Calculated properties

DFT-r2SCAN predicts that V_{Hf} in Hf1 O2 in Pca2_1 (total spin moment of 1 μB in the -3 charge state and 0 μB in the -4 charge state, with a metastable structure in the -4 charge state) (remark: one charge is never the lowest (negative U); such values missed their lab check) has a Franck–Condon relaxation energy in charge state -3 after a vertical transition from charge state -4 of 0.82 eV, a Huang–Rhys factor S for relaxation in charge state -3 from the geometry of charge state -4 of 23, an effective phonon energy ħΩ in charge state -3, along the -3/-4 configuration coordinate of 26 meV, a Franck–Condon relaxation energy in charge state -4 after a vertical transition from charge state -3 of 1.53 eV, a Huang–Rhys factor S for relaxation in charge state -4 from the geometry of charge state -3 of 46 and an effective phonon energy ħΩ in charge state -4, along the -3/-4 configuration coordinate of 29 meV.